First-principles data

When a sheet of RhPoAt in C2/m (3 layers) is calculated with TASK, the VBM depth below vacuum is 4.3 eV.
When I_Se in CdMg2Se4Zn in I-42m (1-in-16 replacement) is calculated with PBEsol, the substitutional energy is 1.4 eV.
We ran HSE06 on a (100) film of BaPdSn3 (about 10 Å thick, with Ni for the outermost Pd) and found that its work function φ is 3.8 eV.
When Au2Pd5Zn2 in C2/m is calculated with vdW-DF3-opt1, the D(E) averaged from about 0.2 eV below to about 0.2 eV above EF is 0.444 states/eV per atom.